Computed values

Q: What does DFT-r2SCAN give for ZnPtZrMg in F-43m, No. 216?
A: The real part of the dielectric constant at a wavelength of 633 nm is 1.5 and the Im(ε) at 633 nm is 16.